Computed values

Al-site Co (Co$_{\mathrm{Al}}$) in ordered AlSb$_{0.5}$As$_{0.5}$ (space group P$\bar{4}$m2, No. 115) (alloy with ordered site occupancies) was studied in DD-RSH-CAM, where its distance from the Co atom to its nearest neighbour, As (charge 0) equals 2.50 Å, its displacement of the Co atom from the lattice site (charge 0) equals 0.10 Å, its distance from the Co atom to its nearest neighbour, As (charge -1) equals 2.52 Å and its displacement of the Co atom from the lattice site (charge -1) equals 0.05 Å.